{"compound": "Ni2In-type InCu2", "method": "PBEsol", "E_form [eV per atom]": 0.07, "experiment": "formation enthalpy = -24 kJ/mol (η)"}
{"compound": "Ag5In3O4", "space_group": "C2/m, monoclinic", "method": "MACE-MPA-0 (machine-learned potential)", "E_form [eV per atom]": -0.33}
{"compound": "NbSeTe", "space_group": "P3m1, trigonal", "method": "optB86b-vdW", "remark": "doubtful: it includes the strain energy of another functional's geometry", "E_form [eV per atom]": -0.63}
{"compound": "bismuth antimonide (BiSb)", "space_group": "F-43m, cubic", "method": "PBE+D3", "E_form [eV per atom]": 0.30}